{"formula": "La2MnPt3Si4", "sg": "P-4m2", "xc": "DFT (r2SCAN)", "d ln μ/d ln V of the magnetic moment μ": 0.73, "B [GPa]": 133}
{"formula": "PrVGe₃", "sg": "P6₃/mmc, no. 194", "xc": "DFT (r2SCAN)", "remark": "4f moments left out", "d ln μ/d ln V of the magnetic moment μ": 2.22, "B [GPa]": 91.1}
{"formula": "MnIn2Ti2S6", "sg": "C2/m", "xc": "DFT (r2SCAN)", "d ln μ/d ln V of the magnetic moment μ": 0.06, "B [GPa]": 36.7}
{"formula": "ZrNiAuAl", "sg": "P6₃mc, no. 186", "xc": "DFT (r2SCAN)", "d ln μ/d ln V of the magnetic moment μ": 1.50, "B [GPa]": 156}